Calculated properties

LDA predicts that AlInSb<sub>2</sub> (P-4m2, #115) has a computed band-gap energy of 0.60 eV. PBE gives In<sub>2</sub>Ga<sub>3</sub>As<sub>2</sub>N<sub>3</sub> (C2, #5) (remark: doubtful: it includes the strain energy of another functional's geometry) an E<sub>form</sub> of -0.07 eV per atom. PBEsol gives the MgHf<sub>2</sub>O<sub>5</sub> (001) surface (Cmcm, #63) (15.7 Å slab) an electron affinity (EA) of 1.88 eV. PW91 gives the V<sub>Ge</sub><sup>0</sup> defect (14-fold site) in W<sub>2</sub>Ge<sub>3</sub> (I4/mmm, #139) (Ge-rich limit, 25-atom supercell) (remark: doubtful: it includes the strain energy of another functional's geometry) a formation energy of 1.18 eV. PBE gives the La<sub>2</sub>Sn (10-10) surface (P6<sub>3</sub>/mmc, #194) (14.7 Å slab) a specific surface energy of 0.82 J/m². MACE-MPA-0 (machine-learned potential) predicts that AlInGa₂As₄ (Pm) has a cell volume per atom of 25.1 Å^3/atom. rev-vdW-DF2 predicts that the (110) surface of Cs2YAgF6 (Fm-3m) (10.0 Å film) has a VBM depth below vacuum of 5.90 eV. vdW-DF-cx predicts that TiW (Pm-3m, #221) has a DOS within ~0.4 eV of E<sub>F</sub> of 1.422 states/eV per atom. optB86b-vdW predicts that a free-standing 2D crystal of Hf<sub>2</sub>ZrS<sub>6</sub> (R-3, #148) (2-layer slab) has a VBM depth below vacuum of 6.47 eV. PBE+D3(BJ) predicts that TaMoSe<sub>4</sub> (Cm, #8) has a DOS within ~0.2 eV of E<sub>F</sub> of 0.531 states/eV per atom. r2SCAN gives CsNiCl3-type cesium cadmium tribromide a unit-cell edge length a of 7.752 Å and a length of lattice vector c of 6.764 Å. In experiments on it, a = 7.681, c = 6.726 Å (hexagonal). PBE+D3(BJ) predicts that a neutral Ga vacancy in GaNbS2Se2 (Pm) (24-atom cell, from the pure elements) has a formation energy of 2.31 eV. PBE predicts that BaRhAgAs2 (I-4m2) has a DOS within ~0.2 eV of E<sub>F</sub> of 0.742 states/eV per atom. PBEsol gives the C<sub>N</sub> defect (site 4 of 4) in Hf<sub>3</sub>Zr<sub>3</sub>N<sub>4</sub>O<sub>6</sub> (Cm, #8) (x_C = 12.5%) a total magnetization of the cell of 1 μB and a largest on-site spin moment of 0.398 μB. PBE predicts that the (11-20) surface of TiAs (P63/mmc) (9.1 Å film) has an average nearest-neighbor distance of 2.499 Å, a z<sub>max</sub> − z<sub>min</sub> of the slab's atomic positions of 7.790 Å and a minimum distance between any two atoms of 2.440 Å. r2SCAN predicts that the NiAs-type nickel bismuthide (11-20) surface (8.2 Å slab) has a specific surface energy of 0.81 J/m². PBEsol gives the KFe<sub>2</sub>As<sub>2</sub> (101) surface (I4/mmm, #139) (3.6 Å slab) a specific surface energy of 1.01 J/m². r2SCAN predicts that a neutral C interstitial in WRuN2 (P3m1) (32-atom cell) has a DOS within ~0.4 eV of E<sub>F</sub> of 0.426 states/eV per atom. PBE0@PBE predicts that HfZr<sub>3</sub>O<sub>8</sub> (Amm2, #38) has a computed maximum bandgap in the neighbourhood of the Fermi energy of 6.895 eV and a computed ε(lowest unoccupied) − ε(highest occupied) of 6.895 eV. PBE0@PBE gives Cd4TeS3 (P-43m) a computed band-gap energy of 2.20 eV. r2SCAN gives the MoCo<sub>2</sub>B<sub>4</sub> (001) surface (Immm, #71) (12.4 Å slab) a DOS within ~0.2 eV of E<sub>F</sub> of 0.362 states/eV per atom. PBEsol gives the SnGeSb<sub>2</sub> (110) surface (I-42d, #122) (5.7 Å slab) an average nearest-neighbor distance of 2.731 Å, a z<sub>max</sub> − z<sub>min</sub> of the slab's atomic positions of 3.726 Å and a minimum distance between any two atoms of 2.691 Å. SCAN predicts that Cs4HFI2 (Cmmm) (remark: doubtful: it includes the strain energy of another functional's geometry) has an excess enthalpy over a mechanical mixture of P4/mbm Cs<sub>2</sub>FI and P4/mbm Cs<sub>2</sub>HI of 1.952 meV atom⁻¹. PBE gives the Cu<sub>Ni</sub> defect in MnP-type nickel monosilicide (1-in-16 replacement) a unit-cell edge length a of 5.168 Å, a b of 3.395 Å, a length of lattice vector c of 5.608 Å, an average bond length at the dopant site (10 nearest neighbors) of 2.521 Å and a volumetric strain based on volume per atom of 0.690 %.